Calculated properties

Crystal	Space group	Functional	ΔHf [eV/atom]
cubic RbMoO3	Pm-3m	r2SCAN+rVV10	-2.20
Ba2Zr2Al7As	P-3m1	PBEsol	-0.44